Calculated properties

Calculations on the intermetallic Ag$_2$In$_3$(1 0 0) surface (C2/m) (13.5 Å film) with r2SCAN yield a density of states within about 0.2 eV of the Fermi level of 0.358 states/eV per atom.